Calculated properties

According to ωB97M-V//ωB97X-D3(BJ), the gas-phase dissociation GeMe(OMe)3⁺ → GeMe(OMe)2 + OCH3⁺ (rearranged) (remark: not checked against measurements) has a D(0 K) of 1.87 eV.
According to ωB97M-V//ωB97X-D3(BJ), the gas-phase dissociation CF3CF=CHF⁻ → CHF=CF⁻ + CF3 (parent molecule: (Z)-1,2,3,3,3-pentafluoropropene) (remark: not checked against measurements; the ion is twisted about the double bond; the ion is at best metastable) has a D(0 K) of 2.65 eV.
According to ωB97M-V//ωB97X-D3(BJ), anion dissociation (SnClBr⁻ → SnBr + Cl⁻, gas phase) (remark: not checked against measurements) has a D(0 K) of 1.96 eV.
According to ωB97M-V//ωB97X-D3(BJ), the gas-phase dissociation Ru(Me-amd)2(CO)⁻ (rearranged) → Ru(Me-amd)(CO)⁻ + Me-amd (Me-amd: N,N'-dimethylacetamidinato) (remark: not checked against measurements) has a D(0 K) of 3.48 eV.
According to ωB97M-V//ωB97X-D3(BJ), the gas-phase dissociation SnMe2Et⁻ → SnMeEt⁻ + CH3 (remark: not checked against measurements) has a D(0 K) of 2.51 eV.
At the ωB97M-V//ωB97X-D3(BJ) level, the gas-phase dissociation CuF(NH2)⁻ → CuF⁻ + NH2 (remark: not checked against measurements; the double hybrid and the other functionals disagree) shows a D(0 K) of 3.75 eV.
At the ωB97M-V//ωB97X-D3(BJ) level, the gas-phase dissociation Zr(CH2tBu)Cl3⁺ (rearranged) → ZrCl3 + CH2tBu⁺ (rearranged) (remark: not checked against measurements) shows a D(0 K) of 0.57 eV.
According to ωB97M-V//ωB97X-D3(BJ), the gas-phase dissociation AlCl2Br⁻ → AlCl2⁻ + Br (remark: not checked against measurements) has a D(0 K) of 3.11 eV.
According to ωB97M-V//ωB97X-D3(BJ), the gas-phase dissociation TeH(OMe)⁺ → TeH + OCH3⁺ (rearranged) (remark: not checked against measurements) has a D(0 K) of 0.76 eV.
According to ωB97M-V//ωB97X-D3(BJ), the gas-phase dissociation ScMe2(OH)⁻ → ScMe(OH) + CH3⁻ (remark: not checked against measurements) has a D(0 K) of 3.31 eV.
According to ωB97M-V//ωB97X-D3(BJ), the gas-phase dissociation Zr(NEtMe)4⁺ → Zr(NEtMe)3⁺ (rearranged) + NEtMe (remark: not checked against measurements) has a D(0 K) of 1.90 eV.
According to ωB97M-V//ωB97X-D3(BJ), the gas-phase dissociation Fe(CO)3(NCMe)⁻ → Fe(CO)3⁻ + MeCN (NCMe: acetonitrile) (remark: not checked against measurements; a ground state's spin is unsure) has a D(0 K) of 0.34 eV.
According to ωB97M-V//ωB97X-D3(BJ), the gas-phase dissociation ZnCl2(py)⁺ → ZnCl(py) + Cl⁺ (py: pyridine) (remark: not checked against measurements) has a D(0 K) of 8.21 eV.
At the ωB97M-V//ωB97X-D3(BJ) level, the gas-phase dissociation AlBr3(NCMe)⁺ → AlBr3⁺ + MeCN (NCMe: acetonitrile) (remark: not checked against measurements) shows a D(0 K) of 2.50 eV.
According to ωB97M-V//ωB97X-D3(BJ), the gas-phase dissociation HfCl3(NSi2H6)⁻ → HfCl2(NSi2H6) + Cl⁻ (remark: not checked against measurements) has a D(0 K) of 2.72 eV.
At the ωB97M-V//ωB97X-D3(BJ) level, the gas-phase dissociation RuCpCl(CO)⁻ → RuCl(CO) + Cp⁻ (remark: not checked against measurements; a ground state's spin is unsure) shows a D(0 K) of 4.01 eV.
According to ωB97M-V//ωB97X-D3(BJ), the splitting of C7F8⁺ in vacuum into neutral C6F5 and the CF3 cation (parent molecule: octafluorotoluene) (remark: not checked against measurements) has a D(0 K) of 3.90 eV.
According to ωB97M-V//ωB97X-D3(BJ), loss of H⁺ from gas-phase NHBr2⁺ leaving neutral NBr2 (remark: not checked against measurements) has a D(0 K) of 7.85 eV.
At the ωB97M-V//ωB97X-D3(BJ) level, anion dissociation (SiCl3(OCH2CF3)⁻ → SiCl2(OCH2CF3) + Cl⁻, gas phase) (remark: not checked against measurements) shows a D(0 K) of 1.95 eV.
According to ωB97M-V//ωB97X-D3(BJ), the gas-phase dissociation SnMe3(OCH2CF3)⁻ → SnMe3 + OCH2CF3⁻ (remark: not checked against measurements; the ion is at best metastable; a dipole-bound anion wouldn't show in this basis) has a D(0 K) of 1.29 eV.
At the ωB97M-V//ωB97X-D3(BJ) level, the gas-phase dissociation GaCl3(NHMe2)⁻ → GaCl2(NHMe2) + Cl⁻ (remark: not checked against measurements) shows a D(0 K) of 1.56 eV.
According to ωB97M-V//ωB97X-D3(BJ), the gas-phase F-loss channel [MoOF3]⁺ → [MoOF2]⁺ + F (remark: not checked against measurements) has a D(0 K) of 4.98 eV.
At the ωB97M-V//ωB97X-D3(BJ) level, the gas-phase dissociation HfCl3(SMe)⁺ → HfCl3⁺ + SMe (remark: not checked against measurements) shows a D(0 K) of 2.40 eV.
At the ωB97M-V//ωB97X-D3(BJ) level, loss of H⁺ from gas-phase SiHF2Br⁺ leaving neutral SiF2Br (remark: not checked against measurements) shows a D(0 K) of 6.44 eV.
According to ωB97M-V//ωB97X-D3(BJ), the gas-phase dissociation SiMe(NMe2)3⁺ → SiMe(NMe2)2 + NMe2⁺ (remark: not checked against measurements; a ground state's spin is unsure; the ion is taken intact, though it has a lower isomer) has a D(0 K) of 5.81 eV.
According to ωB97M-V//ωB97X-D3(BJ), the dissociation of gaseous V(SH)4⁻ into V(SH)3⁻ and SH (remark: not checked against measurements; unsure, as CCSD(T) disagrees) has a D(0 K) of 2.99 eV.
At the ωB97M-V//ωB97X-D3(BJ) level, the gas-phase dissociation Fe(CO)3(NMe3)⁺ → Fe(CO)2(NMe3) + CO⁺ (remark: not checked against measurements; a ground state's spin is unsure; spin-contaminated) shows a D(0 K) of 9.68 eV.
According to ωB97M-V//ωB97X-D3(BJ), the gas-phase dissociation TiCl3(OEt)⁻ → TiCl3 + OEt⁻ (remark: not checked against measurements) has a D(0 K) of 4.69 eV.
According to ωB97M-V//ωB97X-D3(BJ), the gas-phase dissociation WO2Me⁺ → W(O)Me + O⁺ (remark: not checked against measurements) has a D(0 K) of 12.38 eV.
According to ωB97M-V//ωB97X-D3(BJ), the dissociation of gaseous SiF(SH)⁻ into SiF and SH⁻ (remark: not checked against measurements) has a D(0 K) of 2.04 eV.
According to ωB97M-V//ωB97X-D3(BJ), the gas-phase dissociation WF5(OtBu)⁻ → WF5⁻ + OtBu (remark: not checked against measurements) has a D(0 K) of 4.08 eV.
At the ωB97M-V//ωB97X-D3(BJ) level, GeClBr⁻ formation by gas-phase elimination of atomic Br from GeClBr2⁻ (remark: not checked against measurements) shows a D(0 K) of 3.67 eV.